Simulation summary

NiH (Fm-3m), (001) surface, 9.3 Å film
functional: PBE
remark: doubtful
DOS near E$_F$ (about ±0.2 eV): 0.540 states/eV per atom

ordered Sn$_{0.25}$Si$_{0.25}$Ge$_{0.5}$ (P3m1)
functional: LDA
DOS near E$_F$ (about ±0.2 eV): 0.066 states/eV per atom

Ge$_2$SiC (11$\bar{2}$0) (P3m1), t$_{film}$ = 5.4 Å
functional: PBE
DOS near E$_F$ (about ±0.2 eV): 0.615 states/eV per atom

Ti$_2$BC (100) (P2$_1$/m), t$_{film}$ = 4.4 Å
functional: r2SCAN
DOS near E$_F$ (about ±0.2 eV): 0.489 states/eV per atom

MnCoAs (Pmm2)
functional: LDA
DOS near E$_F$ (about ±0.2 eV): 0.704 states/eV per atom
degree of spin polarisation around E$_F$: -41.75 %
maximum site-projected spin moment: 2.693 μB

CoPtSi2 (Pmn21), (100) surface, 10.3 Å film
functional: PBE
DOS near E$_F$ (about ±0.2 eV): 0.385 states/eV per atom

CeFeCoGe$_2$ (100) (I$\bar{4}$m2), t$_{film}$ = 8.0 Å
functional: PBE
remark: doubtful
DOS near E$_F$ (about ±0.2 eV): 1.028 states/eV per atom

WSi2, (001) film, about 12 Å thick, with Ge for the outermost Si
functional: RPBE
DOS near E$_F$ (about ±0.2 eV): 0.604 states/eV per atom